First-principles data

An antimony-for-phosphorus substitution (Sb_P) in Ga3NP2 (Imm2) (1 in 10) was studied in TM, where its computed occupied-unoccupied gap equals 0.134 eV.